Calculated properties

crystal	symmetry	method	remark	ΔH_mix relative to FeCoPt (P63/mmc) and FeNiPt (P63/mmc) [meV/atom]
Fe4CoNi3Pt4	Imm2	GAM	doubtful: it includes the strain energy of another functional's geometry	-0.279